Calculated properties

Calculations on the (110) surface of zinc-blende CdTe in F$\bar{4}$3m (11.6 Å thick layer) with GGA-PBEsol yield a surface energy of 0.28 J/m².
Calculations on the (11$\bar{2}$0) surface of Si$_2$CGe in P3m1 (3.4 Å thick layer) with GGA-PBE (remark: doubtful: it includes the strain energy of another functional's geometry) yield a surface energy of 0.41 J/m².
With DFT-LDA, we obtain for AlSb in F$\bar{4}$3m a calculated band gap of 1.18 eV. Experimentally, it has a band gap of 1.63 eV (300 K, bulk).
With PBEsol+D3, we obtain for the (110) surface of Ge$_2$N$_2$O in Imm2 (5.9 Å thick layer) an ionization energy of 6.35 eV.
With GGA-PBE, we obtain for neutral Al$_{As}$ (site 3 of 4) in ordered In$_{0.4}$Al$_{0.6}$As$_{0.8}$Sb$_{0.2}$ in Cm (30-atom simulation cell) a mean outward shift of the defect site's first shell of neighbours of 0.019 Å and a largest shift of a host atom of 0.235 Å.
Calculations on CoSe in P63/mmc with GGA-PBEsol yield a density of states within about 0.4 eV of the Fermi level of 0.923 states/eV per atom.
With PBEsol0, we obtain for Sc$_{Mg}$ in OsMg$_2$H$_6$ in Fm$\bar{3}$m (1 out of 16) (remark: doubtful) a net spin moment of the cell of 0.250 μB and a largest spin moment on one atom of 0.077 μB.
With GGA-PBEsol, we obtain for C substituting for N (next to 3 Mo and 3 Ta) in TaMo3N4 in P-6m2 (6.25% C) a density of states within about 0.4 eV of the Fermi level of 0.334 states/eV per atom.